Simulation summary

Formula; Symmetry; System; Functional; Density of states within about 0.4 eV of the Fermi energy [states/eV per atom]; Spin polarization near the Fermi level [%]; Largest atomic spin magnetic moment [μB]
GdLuCu₂Si₂; P-3m1; 1 + 1 superlattice; DFT (r2SCAN); 0.337; 28.91; 6.845